Compound	Space group	Method	Formation energy [eV/atom]
Ba3Er4O9	R3	PBEsol	-3.3